Calculated properties

- hexagonal BN, N–vacancy defect pair (N(B)–V(B)), at the measured lattice, charge -2, spin 1/2, about C1 symmetry, nucleus: N with 1 N at 1.42 Å and 2 B at 1.44 to 1.47 Å, 1.42 Å from the atom with the most spin: HSE principal component of A(¹⁴N) with the smallest absolute value 2.53 MHz, ¹⁴N A-tensor eigenvalue of intermediate magnitude -3.54 MHz, largest-magnitude principal value of the ¹⁴N hyperfine tensor -3.91 MHz, core polarisation term of the ¹⁴N isotropic HFCC -1.20 MHz
- wurtzite GaN in P6₃mc, No. 186, Al–Li defect pair (Al(Ga)–Li(Ga)), charge 0, spin 1, about C1 symmetry, nucleus: N with 3 Ga at 1.89 to 1.91 Å and 1 Li at 1.92 Å, 3.4 Å from the atom with the most spin: HSE principal component of A(¹⁴N) with the smallest absolute value 0.96 MHz, ¹⁴N A-tensor eigenvalue of intermediate magnitude 1.60 MHz, largest-magnitude principal value of the ¹⁴N hyperfine tensor 5.51 MHz, core polarisation term of the ¹⁴N isotropic HFCC -1.64 MHz